When an O atom (bonded to 2 In, 1 Ga and 1 Zn; 3.23 Å from the defect) at an O vacancy (charge 0; the missing O was bonded to 2 Ga and 1 Zn; nearest metals Ga at 2.1 Å, Ga at 2.4 Å, Zn at 2.6 Å, In at 3.6 Å and In at 3.6 Å) in amorphous InGaZnO4 with a low mass density of 4.75 g cm⁻³ is calculated with HSE06 on r2SCAN geometries (remark: such values missed their lab check; a learned potential made the glass), the ¹⁷O quadrupolar coupling constant C_Q is -2.69 MHz.